DFT results

Compound & Symmetry & System & Method & Result & measured \\
\hline
V4N5 & P63/mmc & (10-12) surface & DFT-PBEsol & surface energy 2.83 J/m² & - \\
Ag$_3$PO$_4$ & P$\bar{4}$3n, #218 & - & DFT (r2SCAN) & formation energy -1.22 eV per atom & formation enthalpy -990 kJ/mol, or -1.28 eV/atom (cubic, 298 K) \\
LiMgMn$_2$GeAs & P4mm, #99 & - & DFT (r2SCAN) & formation energy -0.49 eV per atom & - \\
chalcopyrite MgSnSb$_2$ & - & - & hybrid DFT (HSE06) & volume 34.6 Å³ per atom & - \\
Cu5AgBe3B & P4mm & - & DFT (r2SCAN) & volume 10.3 Å³ per atom & - \\
MgGa$_2$SiN$_4$ & I$\bar{4}$2m, #121 & temperature: 300 & hybrid DFT (HSE06) & lattice thermal conductivity in its best direction at 300 K by the Boltzmann equation in HSE06 90.19 W/(m K); mean lattice thermal conductivity with one isotope of each element at 300 K by the Boltzmann equation in HSE06 93.45 W/(m K); share of the heat-carrying phonons' scattering that is by four-phonon collisions at 300 K by the Boltzmann equation in HSE06 1.9 %; free path beyond which half of the heat is carried at 300 K by the Boltzmann equation in HSE06 284.6 nm; lattice thermal conductivity along a at 300 K by the Boltzmann equation in HSE06 90.19 W/(m K); lattice thermal conductivity along b at 300 K by the Boltzmann equation in HSE06 90.19 W/(m K) & - \\
Sc6Au5 & Immm & (101) surface & DFT (r2SCAN) & surface energy 1.29 J/m² & - \\
W3Mo2Te6S4 & P1 & - & DFT (r2SCAN) & net magnetic moment 0.00 μB per atom & - \\